{"compound": "*HCOOH → *COOH + *H on PF3*-precovered Mo(110), 3.6 PF3* nm⁻²", "system": "periodic surface cell of 1.12 square nanometres", "method": "r2SCAN+rVV10//rev-vdW-DF2", "remark": "the same calculation in rev-vdW-DF2 missed its lab check on clean surfaces' barriers", "activation barrier from the adsorbed reactant [eV]": 0.47, "reverse activation barrier from the separately adsorbed products [eV]": 0.90, "energy of the transition state less that on the clean surface, both relative to the gas [eV]": -0.09}
{"compound": "alpha-germanium", "system": "Nb_{Ge} center, q = 0, S = 1/2, Nb displaced from the lattice site, akin to an interstitial–vacancy complex", "method": "r2SCAN + T-matrix and Boltzmann transport", "remark": "this method missed its lab check; leaves out scattering by the defect's spin or reorientation; rough, as it's largely extrapolated to long waves; rough, as its electronic state depends on the k-points", "lattice thermal conductivity at 300 K (1e21 defects/cm³) [W/(m K)]": 10.2}
{"compound": "clean Ir(111)", "system": "ordered monolayer of the carboxylic acid C7H6O2 (R-COOH → RCOO* + ½ H2, R = phenyl), grafting density 4.49 molecules/nm², 2 per simulation cell", "method": "rev-vdW-DF2", "remark": "this kind of calculation missed its lab check", "monolayer thickness (from the uncoated surface's top atom to the molecules', not counting H) [Å]": 6.9}
{"compound": "the aqueous cleavage of the Ta-N bond of TaO(OH)2-NHTaO(OH)2 (a cluster model of the oxidised surface of a nitride of Ta) by HF2⁻", "system": "3 further explicit waters, etchant at 1 mol/L, a path on which the metal first binds the new group", "method": "LC-ωPBE-D3(BJ)/SMD//B3LYP-D4", "remark": "this method missed its lab check; includes the metal's uptake of water; the metal may hold too few waters; forms with a further bridge, which can be much lower, were left out", "Gibbs energy of the first transition state relative to the separated reactants (Ta-F forms, 25 °C) [kJ/mol]": -103.3, "Gibbs energy of the first intermediate relative to the separated reactants (with the bond whole and a new group other than water on the metal, 25 °C) [kJ/mol]": -163.5, "Gibbs energy of the second transition state relative to the separated reactants (Ta-F forms and H transfer, 25 °C) [kJ/mol]": -124.2, "Gibbs energy of the second intermediate relative to the separated reactants (with the bond whole and a new group other than water on the metal, 25 °C) [kJ/mol]": -187.5, "Gibbs energy of the third transition state relative to the separated reactants (Ta-N breaks, 25 °C) [kJ/mol]": -135.5}